formula	symmetry	case	method	remark	result
Hf5WZn2	I4/mmm	-	LDA	doubtful: it relaxed to a cell whose proportions differ from the given one's by over 8%	cell volume per atom 17.9 A^3/atom
AlB3NP3	Pm	-	MACE-MPA-0 (machine-learned potential)	without LO-TO splitting	highest Γ-point phonon frequency 647 cm⁻¹
PbGe3	P-4m2	-0.5% biaxial strain in the (110) plane	PBEsol	-	density of electronic states g(E) within roughly 0.2 eV on either side of the Fermi level 0.117 states/eV per atom; strain energy per atom 0.318 meV per atom; mean in-plane stress (negative in compression) -0.383 GPa
C4NbW2Zr	C2/m	-	PBEsol	doubtful: the cells may differ in a second way, such as a distortion that only some of them made, so their differences needn't come from the stated change	heat of formation -0.38 eV atom⁻¹